optB88-vdW//r2SCAN+rVV10 run on F-terminated amorphous HfO₂ (6.7 F nm⁻²), MoCl5 adsorbed on a full inhibitor layer of (dimethylamino)trimethylsilane (bound by SiMe3(NMe2) + F* → C2H6N* + SiC3H9F; 2.5 per nm²), less one molecule per cell,, 1.19 nm² cell (remark: not checked against measurements; one patch of a glass that a learned potential made; the slab has a lower form) finished: adsorption energy for molecular (undissociated) adsorption, negative if favourable = -1.54 eV
rev-vdW-DF2//r2SCAN+rVV10 run on bare W(110) surface, tetrakis(dimethylamido)molybdenum adsorbed on a full inhibitor layer of butanethiol (bound by BuSH → C4H9S* + ½ H2; 6.1 per nm²), less one molecule per cell,, 1.48 nm² cell (remark: not checked against measurements; the reference layer relaxed to a lower form) finished: adsorption energy for molecular (undissociated) adsorption, negative if favourable = -0.50 eV
rev-vdW-DF2//r2SCAN+rVV10 run on bare Ru(0001) surface, tricarbonyl(trimethylenemethane)ruthenium adsorbed on a full inhibitor layer of (dimethylamino)dimethyl(3,3,3-trifluoropropyl)silane (bound by SiMe2(C2H4CF3)(NMe2) → SiC7H15NF3* + ½ H2; 1.9 per nm²), less one molecule per cell,, 1.57 nm² cell (remark: not checked against measurements) finished: adsorption energy for molecular (undissociated) adsorption, negative if favourable = -0.96 eV
rev-vdW-DF2//r2SCAN+rVV10 run on NH₂-functionalized α-cristobalite SiO₂(101) (4.9 groups nm⁻²), bis(cyclopentadienyl)ruthenium adsorbed, 1.63 nm² cell (remark: not checked against measurements; the slab has a lower form; the surface is metastable, as it has a lower form) finished: adsorption energy for molecular (undissociated) adsorption, negative if favourable = -0.69 eV
rev-vdW-DF2//r2SCAN+rVV10 run on clean (100) surface of TiN, Mo(CO)6 adsorbed on a full inhibitor layer of butanal (bound by butanal → C4H7O* + ½ H2; 5.6 per nm²), 1.78 nm² cell (remark: not checked against measurements) finished: adsorption energy for molecular (undissociated) adsorption, negative if favourable = -0.44 eV
optB88-vdW//r2SCAN+rVV10 run on bare Cu(111) surface, Si(NCO)4 adsorbed on a full inhibitor layer of butanethiol (bound by BuSH → C4H9S* + ½ H2; 6.1 per nm²), 1.48 nm² cell (remark: not checked against measurements) finished: adsorption energy for molecular (undissociated) adsorption, negative if favourable = -0.56 eV